PBEsol run on ordered Mg0.5Zn0.5O [R-3m, #166], neutral V_Zn, 52-site supercell (remark: doubtful: the moment doesn't fit the electron count, so bands are partly filled on this k-mesh) finished: net spin moment of the cell = 1.287 μB, largest spin moment on one atom = 0.071 μB